{"formula": "TaP (tantalum monophosphide)", "sg": "I4₁md, tetragonal", "case": "self-supporting film (orientation (001), thickness 0.57 nm), 4-atomic-layer slab, asymmetric termination, ordered O adsorption on the Ta-terminated top side at a coverage of 9 × 10¹⁴ atoms/cm²", "xc": "r2SCAN", "height of O above the film's highest atom [Å]": 1.06, "shortest distance from adsorbed O to Ta [Å]": 1.97}
{"formula": "solid Al(hfac)(Me)2", "case": "hypothetical molecular crystal isostructural with the In analogue, space group I41/a, 8 f.u. per primitive cell, ordered approximation to a disordered crystal", "xc": "r2SCAN+rVV10//rev-vdW-DF2", "remark": "the same calculation in rev-vdW-DF2 missed its lab check on differences between like compounds", "static sublimation energy (no vibrations) [kJ/mol]": 74.1, "sublimation enthalpy at 298 K (estimated as the static energy minus 2RT) [kJ/mol]": 69.2}
{"formula": "the reaction Mo((CH3)3CN)(N(CH3)2)2* → Mo((CH3)3CN)(N(CH3)2)* + N(CH3)2* on Mo/Si-terminated tetragonal MoSi2(110)", "xc": "r2SCAN+rVV10//rev-vdW-DF2", "remark": "this method puts whole depositions too far uphill", "reaction energy (each species adsorbed separately) [eV]": 0.09}
{"formula": "C (carbon)", "sg": "Fd3̄m, cubic", "case": "Na at a substitutional site (Na_C), spin-polarized, total moment 1 μB at charge state -2 and 0 μB at charge state -3", "xc": "HISS", "remark": "an unsure charge correction; such values missed their lab check", "emission width at 0 K (electron capture at charge -2) [eV]": 0.18, "emission width at 0 K (hole capture at charge -3) [eV]": 0.19}
{"formula": "reaction Ir(CH2CHCH2)(CO)3(g) + 19/4 O2(g) → Ir(s) + 6 CO2(g) + 2 H2(g) + 1/2 H2O(g)", "xc": "RPBE//rev-vdW-DF2", "remark": "this method missed its lab check, putting depositions too far uphill", "electronic reaction energy [eV]": -20.24, "reaction free energy with each gas at 1 bar (200 °C) [eV]": -21.61, "reaction free energy with each gas at 1 bar (300 °C) [eV]": -21.86, "reaction free energy with each gas at 1 bar (400 °C) [eV]": -22.11}
{"formula": "CH₃Br_ads → CH₃_ads + Br_ads on silicon-terminated Mo₅Si₃(110)", "xc": "optB88-vdW//rev-vdW-DF2", "remark": "not checked against measurements", "reaction energy (each species adsorbed separately) [eV]": -1.85}
{"formula": "hexagonal GaN (P63mc) with B substituting for 2.78% of the Ga atoms (1.2×10²¹ cm⁻³)", "case": "periodically repeated neutral dopants, lattice constants fixed at the undoped r2SCAN values, no SOC", "xc": "LAK on r2SCAN geometries", "remark": "not checked against measurements", "number of free carriers per dopant in the host's bands": 0.00}
{"formula": "Si (elemental silicon)", "sg": "Fd3̄m, cubic", "case": "Co dopant at an Si lattice site, 1/2⟨110⟩{001} Lomer edge dislocation,, Burgers vector 1/2⟨110⟩, line along ⟨110⟩, glide plane (001), core structure: 5/7 ring, one defect per 15.4 Å of line", "xc": "r2SCAN", "remark": "the crystal between the cell's cores is strongly sheared", "distance from Co to its nearest atom (in the bulk, charge -1) [Å]": 2.25, "Löwdin charge of Co (in the bulk, charge -1) [e]": 0.56, "Hirshfeld moment of Co (in the bulk, charge -1) [μB]": 1.35}